Calculated properties

compound; system; theory; remark; Hf 4f7/2 core-level binding energy (CLBE, from the surface's pre-adsorption vacuum level, aligned to one measured peak) [eV]
pristine monoclinic HfO2(001); "surface Hf atom (bonded to 5 O, and to 2 F of the adsorbate; 0.8 Å below the adsorbate-free surface's top heavy atom) beside intact adsorbed WF6, coverage 0.95 per nm²"; PBEsol ΔSCF on r²SCAN+rVV10 geometries; "its lab check passed, but had no case like this; the surface is metastable, as it has a lower form; its calibration, in a metal, may not carry over; at best metastable, as a reacted form is lower; a bond of the surface opens; less sure for a transition metal in a compound"; 22.02